First-principles data

RuCuIn (P4/nmm)
functional: MS-B86bl
formation energy per atom: 0.08 eV per atom